Computed values

Formula	Case	Method	Remark	Reaction energy of the ligand's uptake [eV]
fluorinated m-ZrO2(-111) with 18.0 F/nm²	reaction ZrI2* + F* + HI(g) → ZrI3* + HF(g) at a top Zr atom (originally bonded to 6 F; already out on the surface, 6.4 Å from its lattice site), reconstructed surface, 1.33 nm² cell	HSE06-D3(BJ)//r²SCAN+rVV10	not checked against measurements; a state may be metastable; the surface has many rebuilt forms, and lower ones may exist; the surface is metastable, as it has a lower form	0.13